Simulation summary

SevenNet-l3i5 (machine-learned potential) run on HfO₈V₃ (Pm) (remark: without LO-TO splitting) finished: highest-frequency Γ mode without LO–TO splitting = 905 cm^-1